Computed values

## amorphous oxide with a metal composition of In:Ga:Zn = 1:4:1, O atom (bonded to 2 Ga and 1 Zn; 3.96 Å from the defect) at an O vacancy with one H 2.5 Å away (charge +1; as H on metal; the missing O was bonded to 3 Ga; the metals nearest to the vacant site are Ga at 1.8 Å, Ga at 2.2 Å, Ga at 2.3 Å, Zn at 2.8 Å and Ga at 3.1 Å)
r2SCAN results
remark: such values missed their lab check; a learned potential made the glass
¹⁷O quadrupole coupling constant (C_Q): -4.92 MHz
ηQ: 0.45

## amorphous In-Ga oxide (In:Ga = 3:1), O atom (bonded to 3 In and 1 Ga; 2.91 Å from the defect) (the lower in coupling of 2 such) at an O vacancy holding one H (charge +1; as H on metal; the missing O was bonded to 4 In; nearest metals In at 2.2 Å, In at 2.4 Å, In at 2.6 Å, In at 2.7 Å and Ga at 2.9 Å)
LAK on r²SCAN geometries results
remark: such values missed their lab check; a learned potential made the glass; the sign means little, as η is near 1
¹⁷O quadrupole coupling constant (C_Q): -2.95 MHz

## amorphous indium zinc oxide with an atomic In:Zn ratio of 1:3, O atom (bonded to 2 In and 2 Zn at 1.98 to 2.37 Å), quenched, defect-free, sample ID 6
r2SCAN results
remark: such values missed their lab check; a learned potential made the glass
¹⁷O quadrupole coupling constant (C_Q): -2.42 MHz
ηQ: 0.04

## amorphous indium zinc oxide with an atomic In:Zn ratio of 2:1, O atom (bonded to 3 In; 3.35 Å from the defect) at interstitial H (charge +1; as a hydroxyl; nearest metals Zn at 2.3 Å, In at 2.6 Å, In at 2.7 Å, In at 2.8 Å and In at 3.0 Å)
LAK on r²SCAN geometries results
remark: such values missed their lab check; a learned potential made the glass
¹⁷O quadrupole coupling constant (C_Q): 2.90 MHz

## amorphous oxide with a metal composition of In:Ga:Zn = 1:3:2, O atom (bonded to 1 In, 2 Ga and 1 Zn; 3.58 Å from the defect) at interstitial H (charge +1; as a hydroxyl; nearest metals Zn at 2.3 Å, Ga at 2.3 Å, Zn at 2.8 Å, Ga at 2.9 Å and Ga at 3.0 Å)
HSE06 on r²SCAN geometries results
remark: such values missed their lab check; a learned potential made the glass; includes a lasting rearrangement of the glass
¹⁷O quadrupole coupling constant (C_Q): -1.62 MHz

## amorphous In-Ga oxide (In:Ga = 1:1), O atom (bonded to 1 In and 2 Ga; 2.70 Å from the defect) at interstitial H (charge -1; as H on metal; nearest metals Ga at 1.8 Å, In at 1.9 Å, In at 3.0 Å, In at 3.6 Å and In at 3.7 Å)
HSE06 on r²SCAN geometries results
remark: such values missed their lab check; a learned potential made the glass; usually not the lowest form at this charge; includes a lasting rearrangement of the glass
¹⁷O quadrupole coupling constant (C_Q): -6.14 MHz

## underdense amorphous InGaZnO4 of density 5.24 g/cm³, O atom (bonded to 2 In and 1 Zn; 2.86 Å from the defect) at interstitial H (charge +1; as a hydroxyl; nearest metals Zn at 2.5 Å, In at 2.7 Å, Zn at 3.0 Å, Zn at 3.1 Å and Ga at 3.4 Å)
HSE06 on r²SCAN geometries results
remark: such values missed their lab check; a learned potential made the glass; includes a lasting rearrangement of the glass
¹⁷O quadrupole coupling constant (C_Q): 4.15 MHz

## amorphous gallium zinc oxide with an atomic Ga:Zn ratio of 2:1, O atom (bonded to 3 Ga and 1 Zn; 2.63 Å from the defect) at an O vacancy holding one H (charge +1; as H on metal; the missing O was bonded to 3 Ga; nearest metals Ga at 1.7 Å, Ga at 2.1 Å, Ga at 3.0 Å, Ga at 3.0 Å and Zn at 3.1 Å)
r2SCAN results
remark: such values missed their lab check; a learned potential made the glass
¹⁷O quadrupole coupling constant (C_Q): -2.70 MHz
ηQ: 0.87

## amorphous oxide with a metal composition of In:Ga:Zn = 1:1:2, O atom (bonded to 3 In and 1 Zn; 3.08 Å from the defect) at an O vacancy (charge +2; the missing O was bonded to 4 In; nearest metals In at 2.3 Å, In at 2.4 Å, In at 2.4 Å, Zn at 2.8 Å and In at 3.3 Å)
r2SCAN results
remark: such values missed their lab check; a learned potential made the glass; includes a lasting rearrangement of the glass
¹⁷O quadrupole coupling constant (C_Q): 2.81 MHz
ηQ: 0.41

## amorphous indium gallium oxide with an atomic In:Ga ratio of 1:2, O atom (bonded to 3 In and 1 Ga; 3.26 Å from the defect) at an O vacancy holding one H (charge -1; as H on metal; the missing O was bonded to 2 In and 2 Ga; nearest metals In at 1.8 Å, Ga at 2.0 Å, In at 2.1 Å, Ga at 2.5 Å and Ga at 3.7 Å)
r2SCAN results
remark: such values missed their lab check; a learned potential made the glass; metals trap two of the electrons, and in HSE06 such forms are almost never as stable as charge +1
¹⁷O quadrupole coupling constant (C_Q): 2.82 MHz
ηQ: 0.40

## amorphous gallium zinc oxide with an atomic Ga:Zn ratio of 1:2, O atom (bonded to 2 Ga and 1 Zn; 3.29 Å from the defect) at interstitial H (charge +1; as a hydroxyl; nearest metals Ga at 2.5 Å, Zn at 2.5 Å, Zn at 2.8 Å, Ga at 3.0 Å and Zn at 3.3 Å)
LAK on r²SCAN geometries results
remark: such values missed their lab check; a learned potential made the glass; includes a lasting rearrangement of the glass
¹⁷O quadrupole coupling constant (C_Q): 4.61 MHz

## am-In2O3, O atom (bonded to 4 In at 2.07 to 2.41 Å), quenched, defect-free, sample ID 7
r2SCAN results
remark: such values missed their lab check; a learned potential made the glass
¹⁷O quadrupole coupling constant (C_Q): -3.09 MHz
ηQ: 0.36

## amorphous In-Ga-Zn oxide (In:Ga:Zn = 4:1:1), O atom (bonded to 3 In; 3.05 Å from the defect) at an O vacancy (charge 0; the missing O was bonded to 3 In; nearest metals In at 1.7 Å, In at 2.1 Å, In at 2.5 Å, In at 3.1 Å and In at 3.1 Å)
LAK on r²SCAN geometries results
remark: such values missed their lab check; a learned potential made the glass; it may ionize in a larger cell
¹⁷O quadrupole coupling constant (C_Q): 4.21 MHz

## amorphous gallium zinc oxide with an atomic Ga:Zn ratio of 1:1, O atom (bonded to 2 Ga and 1 Zn; 2.55 Å from the defect) at interstitial H (charge +1; as a hydroxyl; nearest metals Ga at 2.3 Å, Ga at 2.3 Å, Zn at 2.4 Å, Ga at 2.7 Å and Zn at 3.0 Å)
HSE06 on r²SCAN geometries results
remark: such values missed their lab check; a learned potential made the glass; includes a lasting rearrangement of the glass
¹⁷O quadrupole coupling constant (C_Q): 2.99 MHz

## amorphous indium gallium oxide with an atomic In:Ga ratio of 2:1, O atom (bonded to 1 In and 2 Ga; 1.92 Å from the defect) at an O vacancy (charge +2; the missing O was bonded to 2 In and 1 Ga; nearest metals Ga at 2.0 Å, In at 2.3 Å, In at 2.6 Å, Ga at 2.9 Å and Ga at 3.7 Å)
HSE06 on r²SCAN geometries results
remark: such values missed their lab check; a learned potential made the glass
¹⁷O quadrupole coupling constant (C_Q): 6.07 MHz

## amorphous indium gallium oxide with an atomic In:Ga ratio of 1:5, O atom (bonded to 1 In and 2 Ga; 3.63 Å from the defect) (the lower in coupling of 2 such) at an O vacancy (charge 0; the missing O was bonded to 3 Ga; nearest metals Ga at 1.4 Å, Ga at 1.6 Å, Ga at 2.8 Å, Ga at 3.2 Å and Ga at 3.4 Å)
HSE06 on r²SCAN geometries results
remark: such values missed their lab check; a learned potential made the glass
¹⁷O quadrupole coupling constant (C_Q): -3.62 MHz